Simulation summary

zinc-blende GaAs, As–Ga defect pair (As$_{Ga}$–Ga$_{As}$), charge +1, spin 1/2, about Cs symmetry, nucleus: As with 3 As at 2.47 Å and 1 Ga at 2.52 Å, part of the defect, 2.52 Å from the atom with the most spin by DD-PBE0 on HSE06 geometries (remark: probably depends on the cell's size; sensitive to the k-mesh; the isotropic part lacks core polarization) → isotropic hyperfine coupling to arsenic-75 -29.1 MHz, b(⁷⁵As) (anisotropic hf term, A∥ = a + 2b) 0.43 MHz